Computed values

AcNi2Ga3 (1 0 0) surface [Cmcm] by RPBE → energy of CH4's fragments side by side in RPBE 0.50 eV
Tb2Mg3Ni2 (0 1 0) surface [Cmmm] by RPBE → energy of CH4's fragments side by side in RPBE -0.07 eV
AcPtInSn2 (1 1 2) surface [P4/nmm] by RPBE (remark: on (112), nearest to Ac and Pt) → energy of CH4's fragments side by side in RPBE 1.39 eV
AcPd2Ga3 (10-10) surface [P6/mmm] by RPBE → energy of CH4's fragments side by side in RPBE 0.65 eV